First-principles data

h-BN [P63/mmc], Be on B's site next to C on N's site, at the measured lattice, charge 0, spin 1, about C2v symmetry, nucleus: B with 3 N at 1.42 to 1.47 Å, 4.02 Å from the atom with the most spin, mean of 2 alike
functional: DD-PBE0 on HSE06 geometries
remark: the ground state is unsure
¹¹B Fermi contact term A_iso: 3.62 MHz
axial part b of the boron-11 hyperfine tensor (where A∥ = a + 2b): 0.92 MHz
e²qQ/h for ¹¹B: 3.69 MHz
N↑ − N↓ in the atom's Voronoi cell: 0.008 electrons